Computed values

- baddeleyite (zirconium(IV) oxide), H interstitial, charge 0, spin 1/2, about C1 symmetry, nucleus: Zr with 7 O at 2.08 to 2.26 Å, 3.24 Å from the atom with the most spin: HSE06 (remark: not checked against measurements; this charge is never the stable one) quadrupole coupling eQVzz/h of ⁹¹Zr -14.3 MHz, field-gradient asymmetry η 0.25